Cu2BiSbS4 (Pmn21)
functional: PBEsol
average distance from Sb to its 3 nearest neighbors: 2.563 angstrom

monoclinic Fe<sub>3</sub>NiSb<sub>7</sub>As (#6)
functional: PBE
average distance from Sb to its 3 nearest neighbors: 2.576 angstrom
average distance from As to its 3 nearest neighbors: 2.429 angstrom